First-principles data

| compound | case | method | remark | mean initial-state O 1s binding-energy shift (relative to the same atoms without the defect) [eV] |
|---|---|---|---|---|
| amorphous InGaZnO4 (cooled at 270 K/ps) | 8 O atoms (those within 4 Å of the defect) at an O vacancy (charge 0; the missing O was bonded to 2 In and 1 Ga; nearest metals In at 1.0 Å, In at 2.2 Å, Ga at 2.9 Å, Ga at 3.4 Å and Zn at 3.7 Å) | DFT-r2SCAN | not checked against measurements; a learned potential made the glass; the structure isn't a minimum in HSE06 | -0.18 |